DFT results

tetragonal cesium azide (space group I4/mcm, #140), N-site C (CN) by the study of a defect (r2SCAN, along one configuration coordinate) -> defect luminescence FWHM at 300 K 0.52 eV, Huang–Rhys parameter S of the defect center 18.6
SrCa2Te2I2 (space group R-3m), Na on Sr's site by the study of a defect (r2SCAN+rVV10, along one configuration coordinate) -> defect luminescence FWHM at 300 K 0.29 eV, Huang–Rhys parameter S of the defect center 12.8
Zn2Al2Se5 (space group C2, #5), Se-site As (AsSe) by the study of a defect (r2SCAN, along one configuration coordinate) -> defect luminescence FWHM at 300 K 0.41 eV, Huang–Rhys parameter S of the defect center 22.7